First-principles data

| Compound | Symmetry | Method | Result |
|---|---|---|---|
| NaBaBi | P-62m | r2SCAN+rVV10 shifted to the HSE06 gap | ordinary refractive index at 589 nm 4.21; n (E ∥ c, λ = 589 nm) 3.57 |
| Cr2RhWO8 | Cmmm | r2SCAN+U shifted to the HSE06 gap | index of refraction along a at a wavelength of 589 nm 0.31; real part of the refractive index for E ∥ b at 589 nm 2.62; n (E ∥ c, λ = 589 nm) 4.07 |
| FrHoCdSe3 | Cmcm | r2SCAN+rVV10 shifted to the HSE06 gap | index of refraction along a at a wavelength of 589 nm 2.50; real part of the refractive index for E ∥ b at 589 nm 2.38; n (E ∥ c, λ = 589 nm) 2.54 |
| CaYO2(O2) | Cm | r2SCAN shifted to the HSE06 gap | real part of the refractive index for E ∥ b at 589 nm 1.87; refractive index at 19° from [001] at a wavelength of 589 nm 1.87; 589 nm refractive index along an indicatrix axis inclined at 13° to a 2.12 |
| NaCaFe2Si4O12 | P1 | r2SCAN+U shifted to the HSE06 gap | 589 nm refractive index along an indicatrix axis inclined at 30° to a 1.74; principal refractive index at 589 nm (29° from b) 1.79; refractive index at 44° from [001] at a wavelength of 589 nm 1.82 |
| CsPuSnCl6 | C2 | r2SCAN+rVV10 shifted to the HSE06 gap | index of refraction at 589 nm for light polarized perpendicular to the ab-plane 1.68; index of refraction along a at a wavelength of 589 nm 1.71; real part of the refractive index for E ∥ b at 589 nm 1.74 |
| BaAu2Te2 | Pnma | r2SCAN+rVV10 shifted to the HSE06 gap | index of refraction along a at a wavelength of 589 nm 4.50; real part of the refractive index for E ∥ b at 589 nm 3.55; n (E ∥ c, λ = 589 nm) 4.34 |
| K2BiScTe4 | P2/m | r2SCAN+rVV10 shifted to the HSE06 gap | refractive index at 589 nm nearly normal to the ab plane 3.05; real part of the refractive index for E ∥ b at 589 nm 4.21; 589 nm refractive index along an indicatrix axis inclined at 3° to a 4.26 |
| Eu3P6O6N8 | P-3 | r2SCAN shifted to the HSE06 gap | ordinary refractive index at 589 nm 1.90; n (E ∥ c, λ = 589 nm) 1.92 |
| CaCeAg2Br8 | P2/m | r2SCAN+rVV10 shifted to the HSE06 gap | refractive index at 40° from [001] at a wavelength of 589 nm 1.33; real part of the refractive index for E ∥ b at 589 nm 2.14; 589 nm refractive index along an indicatrix axis inclined at 37° to a 2.60 |
| C6H16N6O10Zn | C2/c | r2SCAN+rVV10 shifted to the HSE06 gap | 589 nm refractive index along an indicatrix axis inclined at 9° to a 1.48; real part of the refractive index for E ∥ b at 589 nm 1.63; refractive index at 589 nm nearly normal to the ab plane 1.70 |
| Sr3CaPu2N6 | C2/m | r2SCAN shifted to the HSE06 gap | refractive index at 5° from [001] at a wavelength of 589 nm 2.71; real part of the refractive index for E ∥ b at 589 nm 2.75; refractive index at 589 nm for light polarized almost perpendicular to the bc plane 2.99 |
| K3ScNp2Te6 | C2/m | r2SCAN+rVV10 shifted to the HSE06 gap | refractive index at 589 nm nearly normal to the ab plane 2.67; 589 nm refractive index along an indicatrix axis inclined at 27° to a 3.28; principal refractive index at 589 nm (27° from b) 3.75 |
| PbCrReO6 | P312 | r2SCAN+U shifted to the HSE06 gap | ordinary refractive index at 589 nm 3.20; n (E ∥ c, λ = 589 nm) 3.07 |
| InCrO3 | R-3 | r2SCAN+U shifted to the HSE06 gap | ordinary refractive index at 589 nm 2.17; n (E ∥ c, λ = 589 nm) 2.13 |
| Al(OH)2At·2H2O | C2/c | r2SCAN shifted to the HSE06 gap+SOC | real part of the refractive index for E ∥ b at 589 nm 1.75; refractive index at 6° from [001] at a wavelength of 589 nm 1.76; refractive index at 589 nm for light polarized almost perpendicular to the bc plane 1.82 |